Calculated properties

Compound	Space group	Case	Theory	Remark	Result
ordered CoAlSi0.5Ge0.5	Imma	-	DFT (PBEsol)	-	magnetic moment 0.1 μ_B/atom
LiBiTi2O6	Pmm2	-	vdW-DF	doubtful: it includes the strain energy of another functional's geometry	ΔHf -2.7 eV/atom
CdCsI6Y	P312	-	PBE0-1/3	-	computed direct band gap 4.789 eV; arithmetic mean of the Voigt and Reuss shear moduli 3.62 GPa; Hill Young's modulus EH 9.64 GPa; C11 19.18 GPa; C12 9.01 GPa; C13 6.84 GPa
LaOsSi3	I4mm	-	PET-MAD-S 1.6 (machine-learned potential)	without LO-TO splitting	top zone-centre optical mode 379 cm-1
Mg2TaTi	P4/mmm	using the TiTaIn2 cell parameters	HISS	-	computed energy gap 0.0 eV
ordered Cd0.25Zn0.75Te0.5S0.5	Amm2	-	Stillinger-Weber (force field)	-	speed of sound (shear waves, polycrystal) 2.472 km/s; elastic-constant Debye temperature TD 280.9 K
MgNScZr2	P4/mmm	-	SG4	-	volume 18 Å^3/atom
BiSeTe	C2/m	using the SbTeSe cell parameters	DFT (r2SCAN)	-	average nearest-neighbour interatomic distance 2.688 Å; mean bond length between the Bi site and its 6 nearest neighbours 3.059 Å
CdPb3S4	C2/m	-	hybrid DFT (HSE06)	-	volume 25 Å^3/atom
ordered TiPtSn0.75Si0.25	Amm2	-	DFT (PBEsol)	-	volume 19 Å^3/atom
BeHgP4Si2	I-4	-	mBJ	-	me* 0.43 mₑ
Ni3C	R-3c	+2% uniaxial strain along [11-20], other dimensions held	DFT (r2SCAN)	without LO-TO splitting	top zone-centre optical mode 682 cm-1
PbCd5S6	R3	-	DFT (PBEsol)	-	lattice constant a 7.341 Å; c 20.07 Å; ρ_calc 5.114 g/cc; average nearest-neighbour interatomic distance 2.533 Å; avg. distance from S to its 4 NNs 2.576 Å
Fr2PI3Br2	Cm	-	DFT (r2SCAN)	-	computed energy gap 2.2 eV
Si2TaW	P-6m2	-	hybrid DFT (HSE06)	doubtful: it includes the strain energy of another functional's geometry	ΔHf -0.2 eV/atom
InKS	P21/m	+3% biaxial (001) strain at constant perpendicular cell length	hybrid DFT (HSE06)	-	computed direct band gap 1.904 eV
AgAuSn	F-43m	-	WC	doubtful: it includes the strain energy of another functional's geometry	ΔHf -0.1 eV/atom
Heusler AlPd2Zr	Fm-3m	+3% biaxial (001) strain at constant perpendicular cell length	DFT (r2SCAN)	without LO-TO splitting	top zone-centre optical mode 225 cm-1
ordered Mg1.5Cd0.5Pd3Si	R3m	-	BEEF-vdW	doubtful: the cell and its end members may not have kept one structure	enthalpy of mixing ΔH_mix from the R-3m end members Mg2Pd3Si and Cd2Pd3Si -4.738 meV per atom
AgGa2NaS4	I-42m	-	DFT (PBEsol)	-	ΔHf -0.7 eV/atom
InP2Ti4Zn	P-6m2	-	optB88-vdW	-	ΔHf -0.6 eV/atom
Ba2InO3Cl	P4/nmm	-	DFT (PBEsol)	-	ΔHf -2.4 eV/atom
CdCuZr	P-6m2	-	DFT (PBEsol)	without LO-TO splitting	top zone-centre optical mode 196 cm-1
Co4Fe	R-3m	-	DFT (r2SCAN)	-	volume 11 Å^3/atom